tetragonal Ca5MgCu in P4/mmm | r2SCAN | imaginary dielectric function ε2 (interband only) at 3 eV 2.4 | imaginary dielectric function ε2 (interband only) at 5 eV 3.9